Simulation summary

1. a-SiO2 in the dried state (surface concentration of free OH: 1.4/nm²) with Si sites that are strained and exposed, reaction SiHCl3 → SiCl3* + H*, slab cell with a surface area of 1.45 nm²: rev-vdW-DF2//r2SCAN+rVV10 (remark: not checked against measurements; one patch of a glass that a learned potential made; the slab has a lower form) adsorbed-product state energy with respect to the isolated reactants -1.50 eV
2. reaction Mo(EtCp)2* + O* → Mo(cyclo[C(CHCH3)CHCHCHCH])(EtCp)* + OH* on Mo(110): rev-vdW-DF2 (remark: this method puts whole depositions too far uphill) energy of reaction with all species adsorbed separately 0.55 eV
3. AlH3* → AlH2* + H* on Cu(111): rev-vdW-DF2 (remark: this method puts whole depositions too far uphill) energy of reaction with all species adsorbed separately -0.05 eV
4. clean p(2×2)-reconstructed Si(100) surface with asymmetric dimers, reaction GeCl4 → GeCl3* + Cl*, slab cell with a surface area of 1.18 nm²: HSE06-D3(BJ)//r2SCAN+rVV10 (remark: not checked against measurements) adsorbed-product state energy with respect to the isolated reactants -3.44 eV
5. the reaction cyclo[CH(SiH)CHCHCHCH]* → cyclo[CH(Si)CHCHCHCH]* + H* on Si-terminated TiSi(210) (axes b < c < a): optB88-vdW//rev-vdW-DF2 (remark: not checked against measurements) energy of reaction with all species adsorbed separately 0.31 eV
6. a-HfO2 (6.7 OH/nm²), reaction Hf(NMe2)4 → HfC8H24N4(H)* (in which the surface's O-H bond parts, with what it took from the surface in brackets; Hf(NMe2)4 = tetrakis(dimethylamido)hafnium) at a full inhibitor layer of 3-hexyne (bound by hexyne + H* → C6H11*; 2.5 per nm²), less one molecule per cell,, slab cell with a surface area of 1.19 nm²: HSE06-D3(BJ)//r2SCAN+rVV10 (remark: not checked against measurements; one patch of a glass that a learned potential made) adsorbed-product state energy with respect to the isolated reactants -1.71 eV
7. bare anatase TiO2(101), etch step (*Cl)2(*O)(*OH)TiCl2 → the surface without it + TiCl4(g) (TiCl4 leaving; once the site has reacted with 4 HCl), A = 1.16 nm² per surface cell: rev-vdW-DF2//r2SCAN+rVV10 (remark: not checked against measurements) reaction energy including product desorption 1.38 eV, surface reaction energy before product desorption 0.88 eV, desorption energy of the gaseous reaction product 0.50 eV
8. the reaction AlBrCl3* → AlBrCl2* + Cl* on Al-terminated γ-TiAl(110): RPBE//rev-vdW-DF2 (remark: this method puts whole depositions too far uphill) energy of reaction with all species adsorbed separately -0.37 eV
9. NbBr3* → NbBr2* + Br* on the Si-terminated NbSi2(10-12) surface: rev-vdW-DF2 (remark: this method puts whole depositions too far uphill; the surface itself rearranges) energy of reaction with all species adsorbed separately -0.19 eV
10. BHF2* → BHF* + F* on W(110): r2SCAN+rVV10//rev-vdW-DF2 (remark: not checked against measurements) energy of reaction with all species adsorbed separately -0.31 eV
11. reaction Ti(CH3CH(CH3)OH)(CH3CH(CH3)O)(NH)* → Ti(CH3CH(CH3)O)(NH)* + CH3CH(CH3)OH* on N/Ti-terminated TiN(100): RPBE//rev-vdW-DF2 (remark: this method puts whole depositions too far uphill) energy of reaction with all species adsorbed separately 0.19 eV
12. the reaction Ni(cyclo[CCHCHCHCH])* → Ni* + cyclo[CCHCHCHCH]* on Al/Ni-terminated NiAl(110): RPBE//rev-vdW-DF2 (remark: this method puts whole depositions too far uphill) energy of reaction with all species adsorbed separately 0.87 eV
13. cleavage of iodine from surface-bound WOI4, with WOI3 and I both staying adsorbed, on tetragonal WSi2(112) terminated by silicon: rev-vdW-DF2 (remark: this method puts whole depositions too far uphill; the surface itself rearranges) energy of reaction with all species adsorbed separately -1.03 eV
14. the reaction Co(PF3)* → Co* + PF3* on Si-terminated CoSi2(111): optB88-vdW//rev-vdW-DF2 (remark: this method puts whole depositions too far uphill) energy of reaction with all species adsorbed separately 0.59 eV
15. non-crystalline Si2N2O, reaction Si-O + H2O → Si-OH + H-O of one molecule with one Si-O bond, attack on Si bonded to 1 O and 3 N, cleaving one typical 1.64 Å bond to O that bridges 2 Si at 128°: PBE0-D3(BJ) on r2SCAN+rVV10 geometries (remark: the same calculation in r2SCAN+rVV10 missed its lab check on reaction energies; a learned potential made the glass; other bonds change too; the attacked bond doesn't fully break) product-state energy with the free molecule plus empty glass as the zero of energy (negative = more stable) 1.36 eV
16. non-crystalline ZrSiO4, reaction Si-O + H2O → Si-OH + H-O of one molecule with one Si-O bond, averaged over 3 representative bonds: PBE0-D3(BJ) on r2SCAN+rVV10 geometries (remark: the same calculation in r2SCAN+rVV10 missed its lab check on reaction energies; a learned potential made the glass; the search is unsure in glasses with a metal; at some sites the attacked bond doesn't fully break) product-state energy with the free molecule plus empty glass as the zero of energy (negative = more stable) 0.30 eV
17. surface reaction CH3NC(CH3)O* + O* ⟶ CH3C(O)NCH2* + OH* on the Rh(111) slab: rev-vdW-DF2 (remark: not checked against measurements) energy of reaction with all species adsorbed separately 0.10 eV
18. cleavage of hydrogen from surface-bound CH2CHC, with CHCHC and H both staying adsorbed, on tetragonal MoSi2(112) terminated by silicon: optB88-vdW//rev-vdW-DF2 (remark: not checked against measurements) energy of reaction with all species adsorbed separately 0.05 eV
19. 2×1-reconstructed Si0.5Ge0.5(100) surface, one Cl per dimer atom, etch step (*Si)GeCl3 → *SiCl + GeCl2(g) (GeCl2 leaving; once the site has reacted with 2 Cl2), reactant-state bonds at one Ge centre: r(Ge–Cl) = 2.17/2.17/2.17 Å, r(Ge–Si) = 2.52 Å, cell area = 1.22 nm²: HSE06-D3(BJ)//r2SCAN+rVV10 (remark: r2SCAN+rVV10 missed its lab check on desorption; includes the strain of a crowded layer; one random arrangement of the alloy) reaction energy including product desorption -0.05 eV, desorption energy of the gaseous reaction product 0.50 eV
20. reaction Al(CH3CH(CH2)CH3)(acac)* → Al(CH3CH(CH2)CH3)* + acac* on Al-terminated θ-CuAl2(001), acac: acetylacetonate: optB88-vdW//rev-vdW-DF2 (remark: this method puts whole depositions too far uphill; the surface itself rearranges) energy of reaction with all species adsorbed separately 0.62 eV
21. H transfer from CH3CH2OH* to hfac* to form Hhfac* and CH3CH2O* on the Ru(0001) surface, Hhfac: hexafluoroacetylacetone (enol), hfac: hexafluoroacetylacetonate: optB88-vdW//rev-vdW-DF2 (remark: not checked against measurements) energy of reaction with all species adsorbed separately -0.27 eV
22. SiHN(CH3)2(a) → N(CH3)2(a) + SiH(a) on the Si-terminated (111) surface of TiSi2 with the C54 structure: optB88-vdW//rev-vdW-DF2 (remark: not checked against measurements) energy of reaction with all species adsorbed separately 0.11 eV
23. the reaction CH3CHCH2* → CH3CHCH* + H* on Ru/Si-terminated CsCl-type RuSi(110): optB88-vdW//rev-vdW-DF2 (remark: not checked against measurements) energy of reaction with all species adsorbed separately 0.32 eV
24. H2O* → OH* + H* on the Al-terminated Al3Ta(110) surface: RPBE//rev-vdW-DF2 (remark: not checked against measurements) energy of reaction with all species adsorbed separately -0.72 eV